Computed values

## tetragonal (P42/nmc) ZrO2 with Sc on 12.5% of the cation sites and compensating vacancies on 3.12% of the O sites, clamped to the polar phase's (111) plane at +2% biaxial strain, in its own lowest orientation, one quasi-random Zr28Sc4O62 cell
r2SCAN+rVV10 results
remark: the tetragonal cell is distorted, and is tetragonal only on average
mean Born effective charge of Sc: 3.92 e
mean Born effective charge of Zr: 5.34 e
mean Born effective charge of O: -2.66 e